[HSE06+D3(BJ)//r2SCAN+rVV10] tungsten cluster (n = 4) on a monolayer MoSe2 support, not reacted with the substrate (remark: the same calculation in r2SCAN+rVV10 missed its lab check; rests on an intact structure that is metastable against reacting with the surface; the program warned about an electronic state): energy of the heaped or upright form less the flat-lying form = -0.86 eV
[r2SCAN+rVV10] Mn_5 cluster on α-cristobalite SiO2(101) with 4.9 single silanols per nm², not reacted with the substrate (remark: this method missed its lab check; rests on an intact structure that is metastable against reacting with the surface; the program warned about an electronic state; its magnetic state differs between methods; the flat form isn't level): energy of the heaped or upright form less the flat-lying form = -1.23 eV